Simulation summary

| Crystal | Symmetry | Case | Method | Result |
|---|---|---|---|---|
| In3Al2N4Sb | Cm | - | GGA-PBEsol | density of electronic states g(E) within roughly 0.2 eV on either side of the Fermi level 0.146 states/eV per atom |
| Pb2TiNbO6 | P4/mmm | ε_biax = -0.75% in the (001) plane | MACE-MPA-0 (machine-learned potential) | energy relative to the unstrained structure 1.346 meV per atom; mean biaxial stress (tension positive) -2.192 GPa |